DFT results

transition-state theory on r2SCAN+rVV10 gives the reaction O-H* + Hf(NMe2)4 → O-Hf(NMe2)3* + HNMe2 (Hf(NMe2)4 = tetrakis(dimethylamido)hafnium) at a full inhibitor layer of butyl(dimethylamino)dimethylsilane (bound by SiMe2(nBu)(NMe2) + H* → SiC6H15* + C2H7N; 2.5 per nm²), less one molecule per cell, on amorphous HfO2 with 6.7 OH/nm² (1.19 nm² cell, gas at 10 Pa) (remark: not checked against measurements; one patch of a glass that a learned potential made; with estimated vibrations) an Arrhenius activation energy referenced to the adsorbed state at 250 °C of 0.03 eV, a log10 of the pre-exponential factor for the reaction from the adsorbed state in s⁻¹ at 250 °C of 13.1, a base-10 logarithm of the unimolecular rate constant from the adsorbed state in s⁻¹ at 250 °C of 12.8, a base-10 logarithm of the reverse rate coefficient in s⁻¹ at 250 °C of 7.5 and a log10 of the reactive sticking coefficient at 250 °C of -4.9.
transition-state theory on r2SCAN+rVV10 predicts that the reaction Ru(tmm)(CO)3 → Ru(tmm)(CO)2* + CO (Ru(tmm)(CO)3 = tricarbonyl(trimethylenemethane)ruthenium) on α-cristobalite SiO2(101) with 4.9 single silanols per nm² (1.63 nm² cell, gas at 10 Pa) (remark: this method missed its lab check on sticking probabilities; a lower path may exist) has an Arrhenius activation energy referenced to the adsorbed state at 250 °C of 1.68 eV, a log10 of the pre-exponential factor for the reaction from the adsorbed state in s⁻¹ at 250 °C of 12.8, a base-10 logarithm of the unimolecular rate constant from the adsorbed state in s⁻¹ at 250 °C of -3.4, a base-10 logarithm of the reverse rate coefficient in s⁻¹ at 250 °C of 10.2 and a log10 of the reactive sticking coefficient at 250 °C of -15.5.
transition-state theory on optB88-vdW//r2SCAN+rVV10 predicts that the reaction [C4H9S]* + Ru(cymene)(chd) → [C4H9S]Ru(cymene)* + chd (Ru(cymene)(chd) = (1,3-cyclohexadiene)(p-cymene)ruthenium) at a full inhibitor layer of butanethiol (bound by BuSH → C4H9S* + ½ H2; 5.6 per nm²), less one molecule per cell, on clean (100)-oriented TiN surface (1.78 nm² cell, gas at 10 Pa) (remark: not checked against measurements; from a constrained structure, not a true saddle; its electronic state is in doubt; the reference layer relaxed to a lower form; with estimated vibrations) has an Arrhenius activation energy referenced to the adsorbed state at 250 °C of 4.28 eV, a base-10 logarithm of the unimolecular rate constant from the adsorbed state in s⁻¹ at 250 °C of -28.7 and a log10 of the reactive sticking coefficient at 250 °C of -39.6.
transition-state theory on rev-vdW-DF2//r2SCAN+rVV10 predicts that the reaction [C3H2N2]H* + HfCl4 → [C3H2N2]HfCl3* + HCl at a full inhibitor layer of imidazole (bound by imidazole → C3H3N2* + ½ H2; 6.1 per nm²) on bare W(110) surface (1.48 nm² cell, gas at 10 Pa) (remark: not checked against measurements; with estimated vibrations) has an Arrhenius activation energy referenced to the adsorbed state at 250 °C of 2.10 eV, a base-10 logarithm of the unimolecular rate constant from the adsorbed state in s⁻¹ at 250 °C of -7.1, a base-10 logarithm of the reverse rate coefficient in s⁻¹ at 250 °C of 10.7 and a log10 of the reactive sticking coefficient at 250 °C of -17.3.
transition-state theory on r2SCAN+rVV10 gives the reaction [C4H9S]* + HfCl4 → Cl* + [C4H9S]HfCl3 at a full inhibitor layer of butanethiol (bound by BuSH → C4H9S* + ½ H2; 5.9 per nm²) on bare Cu(100) surface (1.01 nm² cell, gas at 10 Pa) (remark: not checked against measurements; a higher saddle may lie on the way; from a constrained structure, not a true saddle; the true top may be higher; with estimated vibrations) an Arrhenius activation energy referenced to the adsorbed state at 250 °C of 2.06 eV, a log10 of the pre-exponential factor for the reaction from the adsorbed state in s⁻¹ at 250 °C of 12.9, a base-10 logarithm of the unimolecular rate constant from the adsorbed state in s⁻¹ at 250 °C of -6.9 and a log10 of the reactive sticking coefficient at 250 °C of -21.2.